First-principles data

Task: estimate the r2SCAN+U result for fingerite (Cu11V6O26).
Answer: phonon mean free path at 50% cumulative lattice thermal conductivity at room temperature (BTE, r2SCAN+U) 21.7 nm, r2SCAN+U BTE 4ph share of heat-carrying phonon scattering at room temperature 17.3 % and proportion of r2SCAN+U κ_lat remaining with grain-boundary scattering in 50 nm grains at room temperature 76.7 %

Task: estimate the r2SCAN+U result for Gd1 Mo4 O16 Rb5 in P2/m.
Answer: phonon mean free path at 50% cumulative lattice thermal conductivity at room temperature (BTE, r2SCAN+U) 4.6 nm and r2SCAN+U BTE 4ph share of heat-carrying phonon scattering at room temperature 33.2 %

Task: estimate the r2SCAN+U result for Nb1 O8 V3 in Cm.
Answer: phonon mean free path at 50% cumulative lattice thermal conductivity at room temperature (BTE, r2SCAN+U) 36.2 nm and r2SCAN+U BTE 4ph share of heat-carrying phonon scattering at room temperature 7.0 %